DFT results

B substituting for Si at the C-core basal-plane 90° Shockley partial in SiC in P63mc, #186 (4H polytype, Burgers vector 1/3⟨1-100⟩, line along ⟨11-20⟩, glide plane (0001), core structure: glide set, with the single-period reconstruction, one defect per 12.3 Å of line) was studied in r2SCAN meta-GGA (remark: not checked against measurements), where its charge transition level ε(0/-1) at the dislocation core, relative to the bulk VBM equals 0.94 eV and its charge transition level ε(0/-1) in the bulk, relative to the VBM equals 0.12 eV.